Computed values

amorphous SiO2 with 4.1 OH per nm², reaction RuCpEt(CO)2 → Ru(C5H5)Et(CO)* + CO (RuCpEt(CO)2 = dicarbonyl(cyclopentadienyl)(ethyl)ruthenium) at a full inhibitor layer of acetic acid (bound by AcOH + OH* → C2H3O2* + H2O; 3.4 per nm²), less one molecule per cell,, 1.45 nm² cell, gas at 10 Pa by transition-state theory on r2SCAN+rVV10 (remark: not checked against measurements; an unconfirmed saddle; one patch of a glass that a learned potential made; the separated products may be too high; the slab has a lower form; with estimated vibrations) => log10 of the net rate per site in s⁻¹ at 150 °C, ignoring competing reactions -20.5, log10 of the net rate per site in s⁻¹ at 250 °C, ignoring competing reactions -16.8, log10 of the net rate per site in s⁻¹ at 350 °C, ignoring competing reactions -14.2
W(110), with half a layer of O in threefold hollows (2×1), reaction [C6H6N]* + Ru(EtCp)2 → EtCp* + [C6H6N]Ru(EtCp) (Ru(EtCp)2 = bis(ethylcyclopentadienyl)ruthenium) at a full inhibitor layer of aniline (bound by aniline → C6H6N* + ½ H2; 3.5 per nm²), less one molecule per cell,, 1.70 nm² cell, gas at 10 Pa by transition-state theory on optB88-vdW//r2SCAN+rVV10 (remark: not checked against measurements; a lower path may exist; an inhibitor lifts off the surface, over an unknown barrier; from a constrained structure, not a true saddle; the final products' energy is unknown; with estimated vibrations) => log10 of the net rate per site in s⁻¹ at 150 °C, ignoring competing reactions -28.6, log10 of the net rate per site in s⁻¹ at 250 °C, ignoring competing reactions -22.4, log10 of the net rate per site in s⁻¹ at 350 °C, ignoring competing reactions -18.9